Q: What does a mean-field microkinetic model on rev-vdW-DF2 (worse than guessing on published processes) give for thermal ALD of Ir on Ir(111) using IrCl(CO)₃ and CH₃CH₂OH (doses: 10 Pa for 2 s then 100 Pa for 10 s, with 5 s purges) (remark: this model missed its lab check; the model has no sink for the precursor's carbon, so any that stays limits growth; no growth of Ir; that may be false, as this functional puts deposition too far uphill; not yet steady)?
A: The net areal density of Ir atoms added per cycle at 100 °C is 0.00 atoms/nm².